Computed values

Compound, Case, Method, Remark, Result
"threefold-coordinated Ga atom with one dangling bond and three As neighbours, near the interface between Al2O3 and In0.5Ga0.5As(110)", "1.2 Å into the In0.5Ga0.5As from interface 1, the upper (110) face of In0.5Ga0.5As against Al2O3, total charge 0, reaction: Ga• + H2O → Ga-OH + H", DFT (r2SCAN), "one path at one site in one model; the released atom ends up bonded, not free; a carrier stays in the bands, so the reacting atoms have another charge; only H's modes are counted; not checked against measurements", "zero-point energy correction to the forward activation energy, with hydrogen -0.176 eV; ZPE(TS) − ZPE(initial state), D isotope -0.125 eV; zero-point energy correction to the reverse barrier for hydrogen -0.073 eV; ΔE_ZPE,rev (D) -0.052 eV; reaction ZPE change, products minus reactants, with ¹H -0.103 eV; ΔE_ZPE (reaction, D) -0.073 eV"
the reaction MoO2F2* → MoOF2* + O* on Mo(110) precovered with 23.2 B per nm², 1.12 nm² cell, rev-vdW-DF2, -, zero-point energy contribution to the forward activation barrier -0.01 eV
a C dangling bond (backed by three Si) near the interface of SiO2 on the polar faces of 4H-SiC, "0.8 Å into the 4H-SiC from interface 2, the C face, (000-1), of 4H-SiC against SiO2, total charge -1, reaction: C-H + H in a bond of the channel → bare C + H2", DFT (r2SCAN), "one path at one site in one model; the bonds that change differ from those named; more than one step, with one saddle converged; only one step of a longer route, starting from an intermediate; the bond breaks after this top; only H's modes are counted, with one too many at the saddle; the same calculation in HSE06 missed its lab check", "zero-point energy correction to the forward activation energy, with hydrogen -0.146 eV; ZPE(TS) − ZPE(initial state), D isotope -0.103 eV; zero-point energy correction to the reverse barrier for hydrogen 0.121 eV; ΔE_ZPE,rev (D) 0.085 eV"
regular Si-O bond near the interface of SiO2 on relaxed Si0.25Ge0.75(001), "2.1 Å into the amorphous SiO2 from interface 1, total charge 0, reaction: among the atoms of Si-O + H2, a step that breaks Si-O and H-H and forms Si-H and O-H", DFT (r2SCAN), one path at one site in one model; a more direct path may be much lower; only H's modes are counted; not checked against measurements, "zero-point energy correction to the forward activation energy, with hydrogen 0.095 eV; ZPE(TS) − ZPE(initial state), D isotope 0.067 eV; zero-point energy correction to the reverse barrier for hydrogen -0.093 eV; ΔE_ZPE,rev (D) -0.066 eV; reaction ZPE change, products minus reactants, with ¹H 0.188 eV; ΔE_ZPE (reaction, D) 0.133 eV"
near-interfacial oxygen vacancy in the Al2O3/Al0.25Ga0.75N(0001) system, "1.1 Å into the amorphous Al2O3 from interface 2, the N face, (000-1), of Al0.25Ga0.75N against Al2O3, total charge 0, reaction: the O vacancy + H2 → 2 H on its cations", DFT (r2SCAN), one path at one site in one model; the H2 is bound to the site; only H's modes are counted; not checked against measurements, "zero-point energy correction to the forward activation energy, with hydrogen -0.062 eV; ZPE(TS) − ZPE(initial state), D isotope -0.044 eV; zero-point energy correction to the reverse barrier for hydrogen -0.047 eV; ΔE_ZPE,rev (D) -0.033 eV; reaction ZPE change, products minus reactants, with ¹H -0.016 eV; ΔE_ZPE (reaction, D) -0.011 eV"
near-interfacial oxygen vacancy in the HfO2/GaN(0001) system, "2.5 Å into the amorphous HfO2 from interface 1, the Ga face, (0001), of GaN against HfO2, total charge +1, reaction: H in the O vacancy → the vacancy + H on a nearby anion", DFT (r2SCAN), one path at one site in one model; the end is hardly a minimum; only H's modes are counted; not checked against measurements, "zero-point energy correction to the forward activation energy, with hydrogen -0.086 eV; ZPE(TS) − ZPE(initial state), D isotope -0.060 eV; zero-point energy correction to the reverse barrier for hydrogen -0.120 eV; ΔE_ZPE,rev (D) -0.085 eV; reaction ZPE change, products minus reactants, with ¹H 0.035 eV; ΔE_ZPE (reaction, D) 0.025 eV"
SiO2/Si0.5Ge0.5(001) interface with the Si0.5Ge0.5 strained to Si, "Si dangling bond (backed by two Si and one Ge, a model of the Pb1 centre) near the interface, 1.0 Å into the Si0.5Ge0.5 from interface 1, total charge 0, reaction: Si• + H2O → Si-OH + H", DFT (r2SCAN), "one path at one site in one model; the released atom ends up bonded, not free; an end point may not be fully relaxed; the products have a lower arrangement; the end differs between HSE06 and r2SCAN; only H's modes are counted; not checked against measurements", "zero-point energy correction to the forward activation energy, with hydrogen -0.239 eV; ZPE(TS) − ZPE(initial state), D isotope -0.169 eV; zero-point energy correction to the reverse barrier for hydrogen -0.100 eV; ΔE_ZPE,rev (D) -0.071 eV; reaction ZPE change, products minus reactants, with ¹H -0.139 eV; ΔE_ZPE (reaction, D) -0.098 eV"
Si3≡Si• dangling bond near the HfO2/Si(001) interface, "0.7 Å into the Si from interface 2, the lower (001) face of Si against HfO2, total charge 0, reaction: among the atoms of Si-H + HCl, a step that breaks Si-H, O-H and Hf-Cl and forms Si-Cl, Hf-Cl, Hf-H and H-H", DFT (r2SCAN), one path at one site in one model; a more direct path may be much lower; only H's modes are counted; not checked against measurements, "zero-point energy correction to the forward activation energy, with hydrogen -0.147 eV; ZPE(TS) − ZPE(initial state), D isotope -0.104 eV; zero-point energy correction to the reverse barrier for hydrogen -0.117 eV; ΔE_ZPE,rev (D) -0.083 eV; reaction ZPE change, products minus reactants, with ¹H -0.030 eV; ΔE_ZPE (reaction, D) -0.021 eV"
Si dangling-bond defect with one Si-O and two Si-Si back bonds near the interface between the HfO2/SiO2 gate dielectric and Si(001) (model 2), "0.5 Å into the Si from interface 4, the lower (001) face of Si against SiO2, total charge -1, reaction: Si-H → H in one of that atom's back bonds", DFT (r2SCAN), "one path at one site in one model; a carrier stays in the bands, so the reacting atoms have another charge; only H's modes are counted; the same calculation in HSE06 missed its lab check", "zero-point energy correction to the forward activation energy, with hydrogen -0.058 eV; ZPE(TS) − ZPE(initial state), D isotope -0.041 eV; zero-point energy correction to the reverse barrier for hydrogen -0.034 eV; ΔE_ZPE,rev (D) -0.024 eV; reaction ZPE change, products minus reactants, with ¹H -0.024 eV; ΔE_ZPE (reaction, D) -0.017 eV"
structural model 2 of the Si(001)/SiO2 interface, "Si dangling bond (backed by three Si, a model of the Pb1 centre) near the interface, 1.1 Å into the Si from interface 2, total charge +1, reaction: Si-H → H in one of that atom's back bonds", DFT (r2SCAN), one path at one site in one model; only H's modes are counted; the same calculation in HSE06 missed its lab check, "zero-point energy correction to the forward activation energy, with hydrogen -0.064 eV; ZPE(TS) − ZPE(initial state), D isotope -0.045 eV; zero-point energy correction to the reverse barrier for hydrogen -0.047 eV; ΔE_ZPE,rev (D) -0.033 eV; reaction ZPE change, products minus reactants, with ¹H -0.017 eV; ΔE_ZPE (reaction, D) -0.012 eV"
the reaction Mo((CH3)3CN)2(N(CH3)2)2* → Mo(CH3C(CH2)(CH3)N)((CH3)3CN)(N(CH3)2)2* + H* on Si-terminated Mo3Si(110), -, rev-vdW-DF2, -, zero-point energy contribution to the forward activation barrier -0.15 eV
three-N-backbonded Si dangling bond near the interface of SiO2 on Si3N4, "2.0 Å into the amorphous Si3N4 from interface 1, total charge +1, reaction: Si-H → bare Si + H on a nearby anion", DFT (r2SCAN), one path at one site in one model; only H's modes are counted; not checked against measurements, "zero-point energy correction to the forward activation energy, with hydrogen -0.113 eV; ZPE(TS) − ZPE(initial state), D isotope -0.080 eV; zero-point energy correction to the reverse barrier for hydrogen -0.158 eV; ΔE_ZPE,rev (D) -0.112 eV; reaction ZPE change, products minus reactants, with ¹H 0.046 eV; ΔE_ZPE (reaction, D) 0.032 eV"
Ge3≡Ge• dangling bond near the HfO2/Ge(001) interface, "0.6 Å into the Ge from interface 1, the upper (001) face of Ge against HfO2, total charge 0, reaction: Ge-H → H in one of that atom's back bonds", DFT (r2SCAN), one path at one site in one model; the bonds that change differ from those named; the reactants have a lower arrangement; only H's modes are counted; not checked against measurements, "zero-point energy correction to the forward activation energy, with hydrogen -0.088 eV; ZPE(TS) − ZPE(initial state), D isotope -0.062 eV; zero-point energy correction to the reverse barrier for hydrogen -0.064 eV; ΔE_ZPE,rev (D) -0.045 eV; reaction ZPE change, products minus reactants, with ¹H -0.024 eV; ΔE_ZPE (reaction, D) -0.017 eV"
O dangling bond (backed by one Hf) near the interface of amorphous HfO2 on monolayer MoS2, "1.4 Å into the amorphous HfO2 from interface 1, total charge +1, reaction: O-H + H on an anion → bare O + H2", r²SCAN+rVV10, "one path at one site in one model; the atom ends bonded to another, not bare; more than one step, with one saddle converged; only H's modes are counted; not checked against measurements", "zero-point energy correction to the forward activation energy, with hydrogen -0.278 eV; ZPE(TS) − ZPE(initial state), D isotope -0.197 eV; zero-point energy correction to the reverse barrier for hydrogen -0.061 eV; ΔE_ZPE,rev (D) -0.043 eV; reaction ZPE change, products minus reactants, with ¹H -0.217 eV; ΔE_ZPE (reaction, D) -0.154 eV"
decomposition of *SiClN(CH3)2 to *N(CH3)2 and *SiCl over ScSi(010) terminated by both Sc and Si (lattice constants c < a < b), -, rev-vdW-DF2, further bonds break past the saddle, zero-point energy contribution to the forward activation barrier -0.04 eV
"near-interface Al-O bond (regular, non-defective) in the Al2O3/InP(001) stack with the In-terminated substrate", "1.3 Å into the amorphous Al2O3 from interface 1, the upper cation-terminated (001) face of InP against Al2O3, total charge 0, reaction: Al-O + H2 → Al-H + H-O", DFT (r2SCAN), "one path at one site in one model; only H's modes are counted, with one too many at the saddle; not checked against measurements", "zero-point energy correction to the forward activation energy, with hydrogen 0.076 eV; ZPE(TS) − ZPE(initial state), D isotope 0.054 eV; zero-point energy correction to the reverse barrier for hydrogen -0.025 eV; ΔE_ZPE,rev (D) -0.018 eV; reaction ZPE change, products minus reactants, with ¹H 0.101 eV; ΔE_ZPE (reaction, D) 0.072 eV"